First-principles data

crystal  system  theory  remark  result
gas-phase dissociation AlF3(thf)⁻ (rearranged) → AlF2(thf) + F⁻  thf: tetrahydrofuran  ωB97M-V//ωB97X-D3(BJ)  not checked against measurements  energy of dissociation at 0 K 5.04 eV
encounter complex in the gas-phase protolytic reaction of SnCl2 with HCOOH yielding Sn(HCOO)Cl and HCl  calculated as a singlet  ωB97X-D3(BJ)  -  r_H–Cl (bond formed during the reaction) 2.07 angstrom; H-Cl Mayer bond order (bond formed by the reaction) 0.16
Ru(cymene)(chd) adsorbed on Ru(0001)  chd: 1,3-cyclohexadiene, cymene: p-cymene  RPBE//rev-vdW-DF2  the same calculation in rev-vdW-DF2 missed its lab check  surface binding energy of the adsorbate, E_b (negative if bound) 1.03 eV; formation energy E_f with respect to solid ruthenium and gaseous CH4 and H2 19.37 eV
the gas-phase dissociation Ta(O)H(OiPr)2 → Ta(O)H(OiPr) + OiPr  -  r2SCAN-D4//ωB97X-D3(BJ)  not checked against measurements  ΔE_diss(0 K) 5.30 eV